1. GaN(0001):Cl (3 Cl per 4 top Ga), reaction Ga* + Cl* + iPrOH(g) → Ga(OiPr)* + HCl(g) at a top Ga atom (originally bonded to 3 N and 2 Cl), 1.05 nm² surface cell: rev-vdW-DF2//r2SCAN+rVV10 (remark: not checked against measurements; the polar slab has an unscreened field) ligand uptake energy (negative = exothermic) 0.40 eV
2. α-cristobalite SiO₂(101) slab with single (Q3) silanols at a coverage of 4.9 nm⁻², B atom (in C4H10BO2; bonded to 2 O, and to O of the surface) of the adsorbed product of the step O-H* + B(OEt)3 → O-B(OEt)2* + EtOH, adsorbate coverage of 0.61 per nm²: r2SCAN ΔSCF on r2SCAN+rVV10 geometries (remark: its lab check passed, but had no case like this; the product may have lower forms) EB(B 1s) (adsorbate-free surface E_vac = 0, calibrated to one experimental line) 198.28 eV
3. Ta2N (space group P-31m), La migration by the vacancy mechanism, on Ta's site, paired with a vacancy of Ta: r2SCAN QTAIM charge of La in the ground-state configuration 1.05 e, m_La, lowest-energy state 0 μ_B, relaxation volume in the lowest-energy state 2.0 Å³, nearest lanthanum-nitrogen separation in the lowest-energy state 2.67 Å, nearest lanthanum-tantalum separation in the lowest-energy state 2.79 Å
4. ScAl7N8 (space group Cm), vanadium (V, which isn't a vacancy) on Al's site, an ordered alloy, on the 2a site with 4 N neighbours at a mean 1.91 Å: r2SCAN with HSE06 band edges (remark: a charge may not be stable; this method missed its lab check) lower limit of the stable charge states -2 e
5. Al8SbAs7 (space group F-43m), W on Al's site, an ordered alloy, on the 16e site with 3 As + 1 Sb neighbours at a mean 2.49 Å: r2SCAN with HSE06 band edges zero-phonon line for hole capture in charge state 0 1.30 eV, lattice relaxation energy for hole capture by the 0 charge state 0.19 eV, average phonon energy for hole capture in charge state 0 28 meV, HR factor S, lower limit (h⁺ capture, charge state 0) 6.7, classical barrier for nonradiative hole capture in charge state 0 1.65 eV, PL FWHM (300 K, hole capture, initial charge 0) 0.24 eV
6. gaseous GeMe2(vinyl), name: dimethyl(vinyl)germanium: binary-encounter-Bethe (BEB) theory on G0W0 levels//ωB97X-D3(BJ) (remark: not checked against measurements) electron energy at the peak of the ionisation cross section 66 eV
7. a-HfO₂ functionalized with OH at 6.7 groups/nm², surface Hf atom (bonded to 6 O, and to Se of the adsorbate; 3.3 Å below the adsorbate-free surface's top heavy atom) beside intact adsorbed H2Se, adsorbate coverage of 0.84 per nm²: r2SCAN on r2SCAN+rVV10 geometries (remark: one small patch, and a learned potential made the glass) net Bader charge of the hafnium atom in the ground state 2.59 e, Hf Bader charge (core-hole state, incl. hole charge) 2.72 e
8. Ru (space group P6₃/mmc), [21̄1̄3] tensile deformation with full transverse and shear relaxation: r2SCAN (remark: past the first instability in r2SCAN) transverse strain ε⊥ orthogonal to [011̄0] and the load under an applied tensile strain of 7.5% -2.3 %, transverse strain ε⊥ orthogonal to [011̄0] and the load under an applied tensile strain of 8.8% -2.8 %, transverse strain ε⊥ orthogonal to [011̄0] and the load under an applied tensile strain of 10% -3.4 %, transverse strain ε⊥ orthogonal to [011̄0] and the load under an applied tensile strain of 11.1% -4.0 %, transverse strain ε⊥ orthogonal to [011̄0] and the load under an applied tensile strain of 12.5% -4.8 %, transverse strain ε⊥ orthogonal to [011̄0] and the load under an applied tensile strain of 15% -6.8 %